Computed values

According to r2SCAN with a full core hole, an O atom (neighbours Ga at 1.96 Å (which has 5 O), Zn at 2.09 Å (6 O), In at 2.19 Å (6 O), In at 2.23 Å (6 O)) in a-InGaZnO4 model prepared by cooling at 270 K/ps (pristine, quenched model 7, 1 eV broadening, energies calibrated against the measured ZnO peak) (remark: such values missed their lab check; a learned potential made the glass) has an oxygen K-edge photoabsorption onset (defined by σ reaching 0.25 Mb) of 531.86 eV, a normalized first moment of the O K-edge XAS spectrum over 528–548 eV of 538.42 eV, a position of the 1st of 4 absorption peaks at the O K edge of 533.9 eV, a position of the 2nd of 4 oxygen K-edge absorption peaks of 537.7 eV, an energy of the 3rd of 4 peaks in the O K-edge XAS spectrum of 540.4 eV and an O K-edge XAS peak position (4th of 4 peaks) of 547.0 eV.